Calculated properties

Within hybrid DFT (HSE06), CoGaNa2O4 (space group Pc) is found to have a theoretical smallest valence-to-conduction band separation at the same k-point of 3.38 eV, a D_calc of 3.71 g/cm3 and a signed distance to the hull of all other phases (positive above) of 45 meV/atom.